HISS predicts that a neutral H<sub>i</sub> center in Pt<sub>3</sub>Ag<sub>5</sub> (space group R-3m, No. 166) (cell size N<sub>atoms</sub> = 32) has a DOS within ~0.4 eV of E<sub>F</sub> of 0.268 states/eV per atom. DFT-PBEsol gives Sr4CuAg3Zn2 (space group Cm) a DOS within ~0.4 eV of E<sub>F</sub> of 0.547 states/eV per atom, a highest zone-center phonon frequency of the computed cell of 189.2 cm⁻¹ and an energy of mixing ΔE<sub>mix</sub> (reference states: Sr<sub>2</sub>Cu<sub>2</sub>Zn and Sr<sub>2</sub>Ag<sub>2</sub>Zn, both in space group Immm) of 4.247 meV/atom. DFT-PBEsol predicts that La<sub>4</sub>Y<sub>6</sub>PdPt<sub>3</sub> (space group P1, No. 1) has a DOS within ~0.4 eV of E<sub>F</sub> of 1.135 states/eV per atom and an energy of mixing ΔE<sub>mix</sub> (reference states: La<sub>2</sub>Y<sub>3</sub>Pt<sub>2</sub> and La<sub>2</sub>Y<sub>3</sub>Pd<sub>2</sub>, both in space group C2/m) of -0.374 meV/atom. r2SCAN+SOC predicts that a neutral V<sub>Nb</sub> center (site 1 of 4) in Ta<sub>2</sub>Nb<sub>4</sub>C<sub>3</sub> (space group Cm, No. 8) (cell size N<sub>atoms</sub> = 27) has a DOS within ~0.4 eV of E<sub>F</sub> of 0.436 states/eV per atom. r2SCAN+D3(BJ) predicts that Sc4Te3S9 (space group Cm) has a DOS within ~0.4 eV of E<sub>F</sub> of 0.184 states/eV per atom and an energy of mixing ΔE<sub>mix</sub> (reference states: ScTe<sub>3</sub> and ScS<sub>3</sub>, both in space group Cmcm) of -60.36 meV/atom. DFT (r2SCAN) predicts that a Si<sub>Cr</sub> center in CrIr<sub>3</sub> (space group Pm-3m, No. 221) (1 out of 8) has a DOS within ~0.4 eV of E<sub>F</sub> of 0.682 states/eV per atom, a spin polarization near E<sub>F</sub> of 31.62 % and a maximum spin magnetic moment on a single atom of 2.474 μB. HISS predicts that BaSrPd2Ga2 (space group P-3m1) has a DOS within ~0.4 eV of E<sub>F</sub> of 0.589 states/eV per atom. hybrid DFT (HSE06) predicts that La<sub>2</sub>Zn<sub>6</sub>Ge<sub>3</sub> (space group P-62m, No. 189) has a DOS within ~0.4 eV of E<sub>F</sub> of 0.119 states/eV per atom. DFT (LDA) predicts that TaWS4 (space group Pmma) has a DOS within ~0.4 eV of E<sub>F</sub> of 0.465 states/eV per atom. OFR2 predicts that a S<sub>O</sub> center in Ra<sub>2</sub>LaMoO<sub>6</sub> (space group I4/mmm, No. 139) (1 out of 18) has a DOS within ~0.4 eV of E<sub>F</sub> of 0.413 states/eV per atom. DFT (LDA) gives a Ga<sub>In</sub> center in CuInSn<sub>2</sub> (space group P4/mmm, No. 123) (25% Ga-doped) (remark: doubtful: the k-mesh, or the interpolation on it, may be too coarse) a DOS within ~0.4 eV of E<sub>F</sub> of 0.413 states/eV per atom. r2SCAN+rVV10 predicts that SrZrCu10 (space group Pmmm) has a DOS within ~0.4 eV of E<sub>F</sub> of 0.520 states/eV per atom. DFT (r2SCAN) predicts that an Au<sub>Pt</sub> center (next to 11 Fe and 1 Mn) in MnFe<sub>8</sub>Pt<sub>3</sub> (space group P2/m, No. 10) (1 out of 6) (remark: not the ground state) has a DOS within ~0.4 eV of E<sub>F</sub> of 0.613 states/eV per atom, a spin polarization near E<sub>F</sub> of -55.49 %, a net μ<sub>spin</sub> per cell of 56.74 μB and a maximum spin magnetic moment on a single atom of 3.845 μB. vdW-DF-cx predicts that TaPt<sub>4</sub>Zn<sub>3</sub> (space group P4/mmm, No. 123) has a DOS within ~0.4 eV of E<sub>F</sub> of 0.346 states/eV per atom. rev-vdW-DF2 predicts that HfTa<sub>2</sub>Nb<sub>3</sub>C<sub>6</sub> (space group P3m1, No. 156) has a DOS within ~0.4 eV of E<sub>F</sub> of 0.324 states/eV per atom. DFT (r2SCAN) gives a Sn<sub>Cu</sub> center in Pt<sub>7</sub>Cu (space group Fm-3m, No. 225) (12.5% Sn-doped) a DOS within ~0.4 eV of E<sub>F</sub> of 1.078 states/eV per atom. DFT (r2SCAN) gives a Zn<sub>Al</sub> center in L21 TiCu<sub>2</sub>Al (1 out of 8) a DOS within ~0.4 eV of E<sub>F</sub> of 0.398 states/eV per atom. DFT-PBEsol gives a neutral V<sub>Y</sub> center in YFeGe<sub>2</sub> (space group R-3m, No. 166) (cell size N<sub>atoms</sub> = 32) (remark: not the ground state; doubtful) a DOS within ~0.4 eV of E<sub>F</sub> of 0.725 states/eV per atom, a spin polarization near E<sub>F</sub> of -5.27 %, a net μ<sub>spin</sub> per cell of 1.502 μB and a maximum spin magnetic moment on a single atom of 1.720 μB. r2SCAN+SOC gives MgScPd<sub>4</sub>Sn<sub>2</sub> (space group R-3m, No. 166) a DOS within ~0.4 eV of E<sub>F</sub> of 0.405 states/eV per atom. DFT-PBEsol gives a neutral Cu<sub>Pd</sub> center (next to 2 Bi, 2 Cu and 8 Pd) in Pd<sub>6</sub>CuBi (space group P4/mmm, No. 123) (cell size N<sub>atoms</sub> = 32) a DOS within ~0.4 eV of E<sub>F</sub> of 0.836 states/eV per atom. DFT-PBEsol predicts that a neutral N<sub>i</sub> center in Sr<sub>2</sub>Cu<sub>3</sub>Al<sub>6</sub> (space group P31m, No. 157) (cell size N<sub>atoms</sub> = 33) has a DOS within ~0.4 eV of E<sub>F</sub> of 0.433 states/eV per atom. optB88-vdW gives a Sn<sub>Tl</sub> center (8-fold site) in Pd<sub>3</sub>Tl<sub>2</sub>S<sub>2</sub> (space group R-3m, No. 166) (1 out of 8) a DOS within ~0.4 eV of E<sub>F</sub> of 0.533 states/eV per atom. DFT-PBEsol predicts that gallium selenide (GaSe) (space group Fm-3m, No. 225) (remark: doubtful) has a DOS within ~0.4 eV of E<sub>F</sub> of 0.349 states/eV per atom. HISS gives a neutral V<sub>Al</sub> center (next to 5 Al, 4 Cu and 2 Ir) in Ir<sub>2</sub>Cu<sub>3</sub>Al<sub>5</sub> (space group C2/m, No. 12) (cell size N<sub>atoms</sub> = 30) a DOS within ~0.4 eV of E<sub>F</sub> of 0.265 states/eV per atom.